We ran CCSD(T)//ωB97X-D3(BJ) on the ligand-exchange pathway from VCl4 + SiH2I2 to VCl3I + SiH2ClI in the gas phase (remark: not checked against measurements) and found that its reaction enthalpy at 298 K is -16.7 kJ/mol.
We ran rev-vdW-DF2 on Zr(C2H4)F3(ads) → ZrF3(ads) + C2H4(ads) on Al-terminated ZrAl3-type ZrAl3(110) (remark: this method puts whole depositions too far uphill) and found that its reaction energy (each species adsorbed separately) is 0.58 eV.